Calculated properties

When an isolated slab with 12 metal-atom layers built from bulk P21/c Hf0.5Zr0.5O2 in the (101) orientation (alternating Hf and Zr planes, bare surfaces) is calculated with r²SCAN+rVV10 (remark: not checked against measurements), the mean cation q_Bader (cation layer 1 from the surface, two-face average) is 2.55 e, the mean cation q_Bader (cation layer 2 from the surface, two-face average) is 2.65 e, the mean cation q_Bader (cation layer 3 from the surface, two-face average) is 2.66 e, the mean cation q_Bader (cation layer 4 from the surface, two-face average) is 2.66 e, the mean cation q_Bader (cation layer 5 from the surface, two-face average) is 2.66 e and the mean cation q_Bader (cation layer 6 from the surface, two-face average) is 2.66 e.
When a free-standing (-111) film of 5 cation layers cut from monoclinic (P21/c) HfO2 (in-plane lattice relaxed, with areas as cut, bare) is calculated with r²SCAN+rVV10 (remark: not checked against measurements), the mean cation q_Bader (cation layer 1 from the surface, two-face average) is 2.62 e, the mean cation q_Bader (cation layer 2 from the surface, two-face average) is 2.65 e and the mean cation q_Bader (cation layer 3 from the surface, two-face average) is 2.65 e.
When a free-standing (110) film of 2 cation layers cut from tetragonal (P42/nmc) ZrO2 (indexed on a 3.6 × 3.6 × 5.2 Å cell, with 2 × (O replaced by 2 F) on each face per 26 Å² cell) is calculated with r²SCAN+rVV10 (remark: not checked against measurements; the film left that phase as it relaxed, and what it became depends on the search), the mean cation q_Bader (cation layer 1 from the surface, two-face average) is 2.79 e.